DFT results

| Crystal | Symmetry | Method | Elastic tensor component C<sub>33</sub> [GPa] | Elastic tensor component C<sub>44</sub> [GPa] | Poisson's ratio ν<sub>H</sub> in the Hill approximation | Longitudinal acoustic velocity (polycrystalline average) [km/s] | Isotropic aggregate V<sub>S</sub> [km/s] | Elastic-constant Debye temperature T<sub>D</sub> [K] |
|---|---|---|---|---|---|---|---|---|
| trigonal Ba<sub>2</sub>IP | P-3m1, No. 164 | PBEsol | 54.51 | 13.91 | 0.276 | 3.128 | 1.741 | 170.6 |